Within Kwant, on bands from HSE06 with spin-orbit coupling, Rb$_3$CuSe$_2$ (space group R-3c) is found to have an area-specific tunnel resistance at V = 0 of 4.55 log₁₀ of Ω cm² and a tunneling current density at 0.3 V reverse bias of -2.6 log₁₀ of A/cm².

Mg$_2$VN$_3$ (space group Cmc2$_1$) was studied in Kwant, on bands from HSE06 with spin-orbit coupling (remark: or more, for an indirect gap, without phonons), where its area-specific tunnel resistance at V = 0 equals 5 log₁₀ of Ω cm².